InPtTh in P$\bar{6}$2m by PET-OMat-S (machine-learned potential) => formation enthalpy -0.97 eV per atom
CuSr$_2$ in I4/mcm by r²SCAN+D4+SOC (remark: doubtful: it includes the strain energy of another functional's geometry) => formation enthalpy 0.11 eV per atom
PdTi$_5$ in Cmmm by DFT-LDA (remark: doubtful: it includes the strain energy of another functional's geometry) => formation enthalpy -0.19 eV per atom
Hf2TaSe6 in C2/m, sheet, 1 layer by r²SCAN+D3(BJ) => formation enthalpy -1.22 eV per atom
La2Cu5Au in Amm2 by PET-OMat-S (machine-learned potential) => formation enthalpy -0.23 eV per atom
Cu$_6$TaTi$_2$ in P6/mmm by GGA-PBEsol => formation enthalpy -0.09 eV per atom
RhNb in P2$_1$/m by optPBE-vdW (remark: doubtful: it includes the strain energy of another functional's geometry) => formation enthalpy -0.42 eV per atom
YPo in Fm$\bar{3}$m by GGA-PBEsol => formation enthalpy -0.99 eV per atom